With DFT (PBEsol), we obtain for Ti4Co7Ge6 (space group Im-3m) a volume per atom of 13 Å³ per atom.